Calculations on GaAlSTeSe [P1, no. 1] with PBEsol+D3 yield a heat of formation of -0.63 eV/atom. Calculations on TaAlCu4 [F-43m] with MACE-MPA-0 (machine-learned potential) (remark: without LO-TO splitting) yield an ω_max(Γ) of 343 1/cm.